Ag7AlAu3 [P3], neutral Au vacancy (V_Au), 33-atom cell by AM05 -> average DOS within approximately ±0.4 eV of the Fermi level 0.287 states/eV per atom
IrMg3Y3Zn2 [P31m], neutral C interstitial (C_i), 27-atom cell, from the pure elements by r2SCAN-L (remark: doubtful: it includes the strain energy of another functional's geometry) -> energy of formation 0.11 eV
Ru5ScV4(110) surface [P4/mmm], 6.4 Å film by HSE06 -> calculated band gap E_g 0.00 eV
Cd3Pb4Se8Sn [Pm], neutral Pb vacancy (V_Pb) (site 3 of 4), 32-atom cell, from the pure elements by r²SCAN -> energy of formation 1.92 eV
ordered Na0.5Li0.5CaInF6 [P3] by LDA (remark: doubtful: it includes the strain energy of another functional's geometry) -> mixing energy relative to NaCaInF6 and LiCaInF6 in the P3 structure 2.946 meV/atom
Ga3NiSc3Si2 [P31m], neutral antisite Ni on the Si sublattice (Ni_Si), 27-atom cell by LDA -> average DOS within approximately ±0.4 eV of the Fermi level 0.419 states/eV per atom
AgAl8CuW2 [P312], substitutional Nb impurity at the W site (Nb_W) (next to 9 Al and 3 Cu), 1 in 6 by HSE06 -> average DOS within approximately ±0.4 eV of the Fermi level 0.371 states/eV per atom
Cs5AuBr4 [I4/mmm], (100) surface, 10.2 Å film by HSE12 (remark: doubtful: it includes the strain energy of another functional's geometry) -> E_surf 0.16 J m-2